First-principles data

crystal	space group	case	functional	remark	result
CuIr7	Fm-3m	-3% biaxial strain in the (001) plane, other dimensions held	CHGNet 0.3.0 (machine-learned potential)	-	energy relative to the unstrained cell 63.70 meV/atom; mean in-plane stress, positive in tension -25.92 GPa
ordered Sc₃Te₀.₅Se₀.₅	Amm2	+3% biaxial strain in the (001) plane	DFT-HSE06	-	energy relative to the unstrained cell 18.54 meV/atom; mean in-plane stress, positive in tension 4.073 GPa
SnPb₃Se₃Te	Amm2	-3% biaxial strain in the (001) plane, other dimensions held	GFN1-xTB (tight binding)	-	energy relative to the unstrained cell 33.66 meV/atom; mean in-plane stress, positive in tension -7.170 GPa
ordered Hf₀.₅Zr₀.₅IrCoIn	P4̄m2	-2.4% biaxial strain in the (001) plane	DFT-PBEsol	doubtful	energy relative to the unstrained cell 9.574 meV/atom
Mo₂WSe₆	P6̄m2	-1.5% biaxial strain in the (0001) plane	PET-OMAD-S+D3(BJ) (machine-learned potential)	-	energy relative to the unstrained cell 6.562 meV/atom; mean in-plane stress, positive in tension -3.696 GPa
GaRu₂Mn	R3̄m	-1.5% biaxial strain in the (10-10) plane	PET-OMat-S (machine-learned potential)	-	energy relative to the unstrained cell 8.124 meV/atom; mean in-plane stress, positive in tension -6.592 GPa
Ga2AlAs3	Cmc21	-1% uniaxial strain along [100]	MACE-MPA-0+D3(BJ) (machine-learned potential)	-	energy relative to the unstrained cell 0.670 meV/atom; uniaxial stress, positive in tension -0.939 GPa
AgCuPt₂Mn₄	C222	+2% biaxial strain in the (001) plane	PET-OMat-S (machine-learned potential)	-	energy relative to the unstrained cell 8.090 meV/atom; mean in-plane stress, positive in tension 4.179 GPa
MgCdZn2O4	Pm	+2% biaxial strain in the (010) plane, other dimensions held	DFT-PBEsol	-	energy relative to the unstrained cell 8.219 meV/atom; mean in-plane stress, positive in tension 5.201 GPa
ReVMo₂Te₈	Imm2	+2% biaxial strain in the (010) plane	r²SCAN+rVV10	doubtful: two programs disagree under rev-vdW-DF2	energy relative to the unstrained cell 9.231 meV/atom
Ga₄Ca₃Si₂	C2/m	-1% uniaxial strain along [100]	PET-MAD-S 1.6 (machine-learned potential)	-	energy relative to the unstrained cell 0.526 meV/atom; uniaxial stress, positive in tension -0.783 GPa
ordered Ba₀.₅Ca₁.₅Rh₃Cu	R3m	-1.2% uniaxial strain along [0001]	MACE-MPA-0 (machine-learned potential)	-	energy relative to the unstrained cell 1.056 meV/atom; uniaxial stress, positive in tension -1.523 GPa
SnGeSe2	R-3m	+2% uniaxial strain along [11-20]	mBEEF	-	energy relative to the unstrained cell 1.745 meV/atom; uniaxial stress, positive in tension 1.337 GPa
chalcopyrite copper indium selenide	I4̄2d	+3.6% shear strain between [001] and [100]	DFT-r2SCAN	-	energy relative to the unstrained cell 3.304 meV/atom; shear stress 1.196 GPa
In₂B₂PAs₃	Cm	+1.5% biaxial strain in the (010) plane, other dimensions held	GAM	-	energy relative to the unstrained cell 4.854 meV/atom; mean in-plane stress, positive in tension 2.584 GPa
Sn₃La₆O₂	I4/mmm	+0.8% biaxial strain in the (001) plane	MACE-MPA-0 (machine-learned potential)	-	energy relative to the unstrained cell 1.131 meV/atom; mean in-plane stress, positive in tension 0.765 GPa
ordered GaSe₀.₅S₀.₅	R3m	-1% biaxial strain in the (0001) plane	PET-OMat-S+D3(BJ) (machine-learned potential)	-	energy relative to the unstrained cell 1.871 meV/atom; mean in-plane stress, positive in tension -1.351 GPa
A15 IrV₃	Pm3̄n	+4.5% shear strain between [110] and [001]	DFT (LDA)	-	energy relative to the unstrained cell 8.898 meV/atom; shear stress 4.886 GPa
Ni₄Co₃	R3	+3% shear strain between [1-100] and [0001]	PET-OMat-S (machine-learned potential)	-	energy relative to the unstrained cell 2.649 meV/atom; shear stress 2.646 GPa
Cu₅PtCo	R3m	+2.4% biaxial strain in the (0001) plane	DFT-PBEsol	doubtful	energy relative to the unstrained cell 15.46 meV/atom
3R-gallium(II) selenide	-	+2.4% uniaxial strain along [1-100], other dimensions held	PET-OMat-S+D3(BJ) (machine-learned potential)	-	energy relative to the unstrained cell 3.922 meV/atom; uniaxial stress, positive in tension 2.088 GPa
Al₅Cu₂NiCoRu	Amm2	-3.6% uniaxial strain along [001]	PET-OMat-S (machine-learned potential)	-	energy relative to the unstrained cell 10.74 meV/atom; uniaxial stress, positive in tension -7.358 GPa
ordered CdS₀.₆Te₀.₄	Imm2	-0.75% biaxial strain in the (010) plane	DFT-r2SCAN	-	energy relative to the unstrained cell 0.971 meV/atom; mean in-plane stress, positive in tension -0.585 GPa
Ni₈PtFeMn₂	Cm	+0.8% biaxial strain in the (100) plane	PET-OMat-S (machine-learned potential)	-	energy relative to the unstrained cell 1.575 meV/atom; mean in-plane stress, positive in tension 2.679 GPa